Simulation summary

BaAu2 in P6/mmm, (11-20) surface, 4.8 Å film
functional: PBE
remark: doubtful: it includes the strain energy of another functional's geometry
surface energy: 0.60 J/m²

cesium rubidium hydride (CsRbH2) in R-3m, neutral Cs vacancy defect, calculated in a cell of 28 atoms
functional: PBE
calculated widest gap near the Fermi level: 2.778 eV
calculated gap between filled and empty levels: 0.000 eV